First-principles data

Sc3Zr5N8 [R-3m] / r2SCAN meta-GGA / resistivity–mean free path product along the worst axis 11.4 ×10⁻¹⁶ Ω m²
Mg3Ru2Ga3 [P-62m] / r2SCAN meta-GGA / resistivity–mean free path product along the worst axis 15.8 ×10⁻¹⁶ Ω m²
ordered In0.1875Ga0.8125 [Pmm2] / r2SCAN meta-GGA / resistivity–mean free path product along the worst axis 11.9 ×10⁻¹⁶ Ω m²
Ca3CuIn3Sn2 [P-62m] / r2SCAN meta-GGA / resistivity–mean free path product along the worst axis 40.3 ×10⁻¹⁶ Ω m²
Fe3IrPd12 [P4/mmm] / r2SCAN meta-GGA / resistivity–mean free path product along the worst axis 15.5 ×10⁻¹⁶ Ω m² / current spin polarization 52 %
Mg4In2Bi [Cmcm] / r2SCAN meta-GGA / resistivity–mean free path product along the worst axis 28.1 ×10⁻¹⁶ Ω m²
Pd9PtSb2 [P4/mmm] / r2SCAN meta-GGA / resistivity–mean free path product along the worst axis 21.5 ×10⁻¹⁶ Ω m²
Ba3YbTa2O9 [P-3m1] / r2SCAN meta-GGA / resistivity–mean free path product along the worst axis 300 ×10⁻¹⁶ Ω m²